formula  symmetry  case  theory  calculated E_gap [eV]  measured
K10N3Br  P-6m2  -  revPBE+D3(BJ)  0.0  -
HfOS  P2_13  +1.5% equibiaxial strain in (001), other strain components zero  PBE0@PBE  4.8  -
2H-WS2  P6_3/mmc  (0001) in-plane biaxial strain of +1.5%  HSE06@PBE  1.4  unstrained WS2 (P63/mmc): band gap = 1.35 eV (indirect, bulk)
Ga2AlPAs2  I-4m2  -  PBEsol  1.3  -